In(SeO3)Cl (#61) / r2SCAN+rVV10 / hole density-of-states effective mass: 8.8 mₑ / effective density of states in the valence band at 300 K: 6.6e+20 cm⁻³ / energy separation between the two highest valence bands: 0.00 eV